Simulation summary

Cr on Si's site in alpha-quartz SiO2 [P3221] (charge +1, spin 1/2, about C2 symmetry, nucleus: Cr with 4 O at 1.67 to 1.68 Å, part of the defect and with the most spin) was studied in DD-PBE0 on HSE06 geometries (remark: transition-metal guests' couplings missed their lab check; the orbital term is left out, and may be large), where its axial ⁵³Cr hyperfine coupling b (A∥ = a + 2b) equals -24.6 MHz.